First-principles data

We ran GGA-PBEsol on MgHfIrTl (#216) (with the lattice vectors of MgHfIrAl) (remark: doubtful) and found that its static dielectric constant is 28.8. We ran GGA-PBEsol on NaIn2GaI4 (P2/m) (+1.5% uniaxial strain along [001]) (remark: doubtful) and found that its relative permittivity ε_r (electronic contribution, averaged over directions) is 7.227 and its direction-averaged n(0) is 2.688.